Simulation summary

formula	symmetry	case	experiment	theory	remark	surface formation energy [J/m2]
BaAu₂PbO₄(010) surface	C2/m, no. 12	9.5 Å thick	-	DFT (r2SCAN)	doubtful: it includes the strain energy of another functional's geometry	0.4
Cs₂PtC₂(112̄0) surface	P3̄m1, no. 164	5.8 Å thick	-	PET-OMat-S (machine-learned potential)	-	0.1
MgAgAs-type YAuPb(110) surface	-	9.5 Å thick	-	PET-MAD-S 1.6 (machine-learned potential)	-	1.1
Ni3Sn	P63/mmc	(0001) surface, 8.4 Å film	-	DFT (r2SCAN)	doubtful: it includes the strain energy of another functional's geometry	1.5
D022 VNi₃(100) surface	-	7.0 Å thick	-	DFT (PBEsol)	-	3.0
NiAuSn₂(112̄0) surface	P3̄m1, no. 164	10.4 Å thick	-	rSCAN	doubtful: it includes the strain energy of another functional's geometry	1.0
AgCuAl(010) surface	Imm2, no. 44	4.8 Å thick	-	DFT (PBEsol)	-	1.5
ordered Zr₀.₅Ti₀.₅S₂(010) surface	P2₁/m, no. 11	7.5 Å thick	-	DFT (PBE)	-	0.4
CrPtTe4	P-3m1	(10-10) surface, 10.3 Å film	-	PET-OMat-S (machine-learned potential)	-	0.5
ordered Ga₀.₇₅Al₀.₂₅N(112̄0) surface	P3m1, no. 156	6.3 Å thick	-	DFT (PBEsol)	-	2.0
hcp Al(101̄0) surface	-	4.9 Å thick	Al (fcc, Fm-3m): mean surface energy 1.1 J/m²	revPBE	-	0.7
Hf₃CoPd₂Ge₃(010) surface	Amm2, no. 38	17.7 Å thick	-	MACE-MPA-0 (machine-learned potential)	-	2.0
MoTe₂(001) surface	Pa3̄, no. 205	10.1 Å thick	-	DFT (PBE)	doubtful: the cells may differ in a second way, such as a distortion that only some of them made, so their differences needn't come from the stated change	0.3
PbSiGe₂(112̄0) surface	R3m, no. 160	4.2 Å thick	-	PBEsol+D3(BJ)	doubtful: it includes the strain energy of another functional's geometry	0.8
Hf₂InC MAX phase(101̄0) surface	-	14.4 Å thick	-	DFT (PBE)	-	2.4
ordered Cd₀.₅Zn₀.₅O(112̄0) surface	P3m1, no. 156	5.2 Å thick	-	DFT (PBE)	-	0.7